Simulation summary

diamond cubic Si (Fd-3m, #227), V_Si-C_Si associate, C3v-symmetric defect, net charge +1
functional: r2SCAN
mean distance from C to 3 Si neighbours (for the defect's C, 64-site cell, one k-point): 1.922 Å
net spin moment: 1 μB